Computed values

PdCaBa2O6 (Fm-3m) by DFT-r2SCAN => Ba 5d partial density of states at the Fermi level per eV per Ba atom 0.12, Ca 3d partial density of states at the Fermi level per eV per Ca atom 0.051, Pd 4d partial density of states at the Fermi level per eV per Pd atom 1.24, O 2p partial density of states at the Fermi level per eV per O atom 0.95
InZnSc2 (P4/mmm) by DFT-r2SCAN => Sc 3d partial density of states at the Fermi level per eV per Sc atom 1.20, Zn 3d partial density of states at the Fermi level per eV per Zn atom 0.022, In 5s partial density of states at the Fermi level per eV per In atom 0.016, In 5p partial density of states at the Fermi level per eV per In atom 0.19
Sc2V4Zn3N3 (C2/c) by DFT-r2SCAN => Sc 3d partial density of states at the Fermi level per eV per Sc atom 0.54, V 3d partial density of states at the Fermi level per eV per V atom 1.07, Zn 3d partial density of states at the Fermi level per eV per Zn atom 0.015, N 2p partial density of states at the Fermi level per eV per N atom 0.069
CuPt3Ba8 (R-3m) by r²SCAN+rVV10 => Ba 5d partial density of states at the Fermi level per eV per Ba atom 0.69, Pt 5d partial density of states at the Fermi level per eV per Pt atom 0.043, Cu 3d partial density of states at the Fermi level per eV per Cu atom 0.018
IrCdAsO6 (P-31c) by DFT-r2SCAN => Cd 4d partial density of states at the Fermi level per eV per Cd atom 0.005, Ir 5d partial density of states at the Fermi level per eV per Ir atom 0.82, As 4s partial density of states at the Fermi level per eV per As atom 0.015, As 4p partial density of states at the Fermi level per eV per As atom 0.013, O 2p partial density of states at the Fermi level per eV per O atom 0.11
V12Si3P (Pmmm) by DFT-r2SCAN => V 3d partial density of states at the Fermi level per eV per V atom 1.42, Si 3p partial density of states at the Fermi level per eV per Si atom 0.17, P 3p partial density of states at the Fermi level per eV per P atom 0.084
IrLiTeO6 (P-31c) by DFT-r2SCAN => Ir 5d partial density of states at the Fermi level per eV per Ir atom 0.87, Te 5s partial density of states at the Fermi level per eV per Te atom 0.032, Te 5p partial density of states at the Fermi level per eV per Te atom 0.024, O 2p partial density of states at the Fermi level per eV per O atom 0.13
YTaIr (Imma) by DFT-r2SCAN => Y 4d partial density of states at the Fermi level per eV per Y atom 0.55, Ta 5d partial density of states at the Fermi level per eV per Ta atom 0.89, Ir 5d partial density of states at the Fermi level per eV per Ir atom 0.25
Ga3FeHf4 (Pmm2) by DFT-r2SCAN => Hf 5d partial density of states at the Fermi level per eV per Hf atom 0.76, Fe 3d partial density of states at the Fermi level per eV per Fe atom 0.89, Ga 4s partial density of states at the Fermi level per eV per Ga atom 0.008, Ga 4p partial density of states at the Fermi level per eV per Ga atom 0.22
RuNiTeO6 (P-31c) by r²SCAN+U => Ni 3d partial density of states at the Fermi level per eV per Ni atom 0.006, Ru 4d partial density of states at the Fermi level per eV per Ru atom 0.64, Te 5s partial density of states at the Fermi level per eV per Te atom 0.042, Te 5p partial density of states at the Fermi level per eV per Te atom 0.008, O 2p partial density of states at the Fermi level per eV per O atom 0.049
Ir2Ti (Cmmm) by DFT-r2SCAN => Ti 3d partial density of states at the Fermi level per eV per Ti atom 0.42, Ir 5d partial density of states at the Fermi level per eV per Ir atom 0.51
Ta3Se4 (P63/m) by DFT-r2SCAN => Ta 5d partial density of states at the Fermi level per eV per Ta atom 0.75, Se 4p partial density of states at the Fermi level per eV per Se atom 0.15
Ta2Mn3Se8 (Pbam) by DFT-r2SCAN => Mn 3d partial density of states at the Fermi level per eV per Mn atom 0.29, Ta 5d partial density of states at the Fermi level per eV per Ta atom 0.50, Se 4p partial density of states at the Fermi level per eV per Se atom 0.060
In3AuAgIrY3 (P-6) by DFT-r2SCAN => Y 4d partial density of states at the Fermi level per eV per Y atom 0.65, Ir 5d partial density of states at the Fermi level per eV per Ir atom 0.35, Ag 4d partial density of states at the Fermi level per eV per Ag atom 0.045, Au 5d partial density of states at the Fermi level per eV per Au atom 0.055, In 5s partial density of states at the Fermi level per eV per In atom 0.036, In 5p partial density of states at the Fermi level per eV per In atom 0.46
InNiPr (P-62m) by DFT-r2SCAN => Pr 5d partial density of states at the Fermi level per eV per Pr atom 1.06, Ni 3d partial density of states at the Fermi level per eV per Ni atom 0.65, In 5s partial density of states at the Fermi level per eV per In atom 0.045, In 5p partial density of states at the Fermi level per eV per In atom 0.92
Sr2Ag4SbAs3 (P-4m2) by DFT-r2SCAN => Sr 4d partial density of states at the Fermi level per eV per Sr atom 0.12, Ag 4d partial density of states at the Fermi level per eV per Ag atom 0.077, Sb 5s partial density of states at the Fermi level per eV per Sb atom 0.047, Sb 5p partial density of states at the Fermi level per eV per Sb atom 0.42, As 4s partial density of states at the Fermi level per eV per As atom 0.023, As 4p partial density of states at the Fermi level per eV per As atom 0.42